DFT results

Calculations on Mo(100)|CaO|MnO|ZnO at −1% strain with VASP (PBE+U) yield an E_vac − EF of 3.39 eV, an E_ordering of 25.0 meV, a thickness-integrated film stress of -2.49 N/m and a work of separation W_sep of 2.96 J m⁻².

Calculations on Au(100)|MgO|NiO|MgO at −2% strain with our DFT code (r2SCAN) yield an E_vac − EF of 3.46 eV, an E_ordering of 146 meV, a thickness-integrated film stress of -3.71 N/m and a work of separation W_sep of 0.617 J m⁻².

With spin-polarised PBEsol, we obtain for the +2.2%-strained Rh/Co2/Re1/Ag1 multilayer an E_vac − EF of 4.82 eV and a work per unit area to detach the cap of 6.46 J m⁻².

Calculations on the −0.5%-strained Rh/Ni2/Co1/Re1 multilayer with spin-polarised PBEsol yield an E_vac − EF of 5.50 eV and a work per unit area to detach the cap of 7.07 J m⁻².

Calculations on Pd(100)|NiO|NiO|NiO at +1.8% strain with our DFT code (r2SCAN) yield an E_vac − EF of 3.82 eV, an E_ordering of 125 meV, a thickness-integrated film stress of -8.18 N/m and a work of separation W_sep of 1.44 J m⁻².

Calculations on Ag(100)|MgO|NiO at −1.2% strain with our DFT code (PBE) yield an E_vac − EF of 4.31 eV, an E_ordering of 117 meV, a thickness-integrated film stress of -0.581 N/m and a work of separation W_sep of 0.381 J m⁻².

Calculations on Pd(100)|NiO|NiO|MgO at −1% strain with VASP (PBE+U) yield an E_vac − EF of 3.48 eV, an E_ordering of 73.0 meV and a work of separation W_sep of 0.780 J m⁻².

With Quantum ESPRESSO (ultrasoft), we obtain for Ir(substrate)/Co3/Pt1/Cu2 an E_vac − EF of 4.66 eV and a work per unit area to detach the cap of 4.28 J m⁻².